Calculated properties

Ti8P9 [P-3m1] by r2SCAN meta-GGA → D_calc 4.06 g/cm3, formation energy with respect to competing phases 40 meV atom⁻¹, atomization energy per atom 5.19 eV atom⁻¹, N(EF) 0.42 per eV per atom